When Mn$_7$Al$_2$ intermetallic (P$\bar{3}$m1) is calculated with DFT-LDA (remark: doubtful: it includes the strain energy of another functional's geometry), the formation energy from the elements is -0.13 eV per atom.

When magnesium silicide (Mg$_2$Si) (P$\bar{6}$2m) is calculated with TPSS, the average DOS within approximately ±0.2 eV of the Fermi level is 0.228 states/eV per atom.